r2SCAN+rVV10 predicts that PbCd$_5$O$_8$H$_6$F$_4$ in P1 has a crystal density of 6.10 g/cm3, a decomposition energy (negative if stable) of 25 meV atom⁻¹ and a cohesive energy per atom of 3.60 eV atom⁻¹.
r2SCAN+rVV10 predicts that MgScGeP$_3$ in R3m has a crystal density of 3.10 g/cm3, a cohesive energy per atom of 4.16 eV atom⁻¹ and a DOS at the Fermi level of 0.125 per eV per atom.
r2SCAN+U gives LiCrTc2O6 in R3 a crystal density of 5.72 g/cm3 and a decomposition energy (negative if stable) of 53 meV atom⁻¹.
r2SCAN gives Zn$_3$BN$_3$ in R3m a crystal density of 5.74 g/cm3, a decomposition energy (negative if stable) of 136 meV atom⁻¹ and a cohesive energy per atom of 3.85 eV atom⁻¹.